{"formula": "Mn2Co5Pt", "sg": "No. 99", "case": "+3% biaxial strain in the (110) plane", "xc": "DFT-PBEsol", "ε_zz (z normal to the (110) plane) [%]": -2.785}
{"formula": "Ta3Pb", "sg": "No. 121", "case": "-1.5% biaxial strain in the (110) plane", "xc": "DFT (r2SCAN)", "ε_zz (z normal to the (110) plane) [%]": 1.075}
{"formula": "HfTiGe", "sg": "No. 129", "case": "+2% biaxial strain in the (110) plane", "xc": "DFT (r2SCAN)", "ε_zz (z normal to the (110) plane) [%]": -1.139}
{"formula": "Ir8Ni", "sg": "I4/mmm", "case": "+1% biaxial strain in the (110) plane", "xc": "DFT (r2SCAN)", "ε_zz (z normal to the (110) plane) [%]": -0.885}
{"formula": "Ta6Mo", "sg": "I4/mmm", "case": "-3% biaxial strain in the (110) plane", "xc": "DFT (r2SCAN)", "ε_zz (z normal to the (110) plane) [%]": 3.384}
{"formula": "CeCoSb2", "sg": "P4/nmm", "case": "-1.6% biaxial strain in the (110) plane", "xc": "DFT-PBEsol", "ε_zz (z normal to the (110) plane) [%]": 0.859}
{"formula": "YMn2Co2", "sg": "No. 139", "case": "+1% biaxial strain in the (110) plane", "xc": "DFT (r2SCAN)", "remark": "doubtful", "ε_zz (z normal to the (110) plane) [%]": -0.720}
{"formula": "RuIn3", "sg": "No. 136", "case": "+0.75% biaxial strain in the (110) plane", "xc": "hybrid DFT (HSE06)", "ε_zz (z normal to the (110) plane) [%]": -0.472}
{"formula": "Pt4Ag3Sn", "sg": "No. 139", "case": "+1.2% biaxial strain in the (110) plane", "xc": "DFT (r2SCAN)", "ε_zz (z normal to the (110) plane) [%]": -1.223}
{"formula": "Ir3Si", "sg": "I4/mcm", "case": "-1% biaxial strain in the (110) plane", "xc": "DFT (r2SCAN)", "ε_zz (z normal to the (110) plane) [%]": 0.865}
{"formula": "Pt4CuZn3", "sg": "I4/mmm", "case": "+1.5% biaxial strain in the (110) plane", "xc": "DFT (r2SCAN)", "ε_zz (z normal to the (110) plane) [%]": -1.231}
{"formula": "Pb2RuTaO6", "sg": "No. 123", "case": "-1% biaxial strain in the (110) plane", "xc": "DFT (r2SCAN)", "ε_zz (z normal to the (110) plane) [%]": 0.963}
{"formula": "Ti3Cu", "sg": "Pm-3m", "case": "+1% biaxial strain in the (110) plane", "xc": "DFT-PBEsol", "remark": "doubtful", "ε_zz (z normal to the (110) plane) [%]": -1.576}
{"formula": "K2NaGeOF5", "sg": "No. 107", "case": "+0.75% biaxial strain in the (110) plane", "xc": "hybrid DFT (HSE06)", "ε_zz (z normal to the (110) plane) [%]": -0.421}
{"formula": "Nb7Mo", "sg": "No. 123", "case": "+1.5% biaxial strain in the (110) plane", "xc": "DFT (r2SCAN)", "ε_zz (z normal to the (110) plane) [%]": -2.190}
{"formula": "Li2CaZrAs4", "sg": "No. 99", "case": "-0.75% biaxial strain in the (110) plane", "xc": "DFT (r2SCAN)", "ε_zz (z normal to the (110) plane) [%]": 0.484}
{"formula": "Y4Rh3Pt", "sg": "No. 123", "case": "+2% biaxial strain in the (110) plane", "xc": "DFT (r2SCAN)", "ε_zz (z normal to the (110) plane) [%]": -1.925}
{"formula": "delta′-Ti2N", "sg": "I41/amd", "case": "+1.5% biaxial strain in the (110) plane", "xc": "DFT (r2SCAN)", "ε_zz (z normal to the (110) plane) [%]": -1.195}
{"formula": "D022 vanadium trialuminide", "case": "+2% biaxial strain in the (110) plane", "xc": "DFT (r2SCAN)", "ε_zz (z normal to the (110) plane) [%]": -0.442}
{"formula": "chalcopyrite cadmium germanium diphosphide", "case": "+2.4% biaxial strain in the (110) plane", "xc": "hybrid DFT (HSE06)", "ε_zz (z normal to the (110) plane) [%]": -1.427}
{"formula": "Zr2Pt2GaBi", "sg": "No. 122", "case": "+1% biaxial strain in the (110) plane", "xc": "hybrid DFT (HSE06)", "ε_zz (z normal to the (110) plane) [%]": -0.823}
{"formula": "chalcopyrite-type zinc germanium diphosphide", "case": "-1% biaxial strain in the (110) plane", "xc": "hybrid DFT (HSE06)", "ε_zz (z normal to the (110) plane) [%]": 0.521}
{"formula": "SnGe4Se3Te2", "sg": "I4mm", "case": "+1% biaxial strain in the (110) plane", "xc": "DFT (r2SCAN)", "ε_zz (z normal to the (110) plane) [%]": -0.065}
{"formula": "TiAl3-type TaPd3", "case": "-0.5% biaxial strain in the (110) plane", "xc": "DFT (r2SCAN)", "ε_zz (z normal to the (110) plane) [%]": 0.404}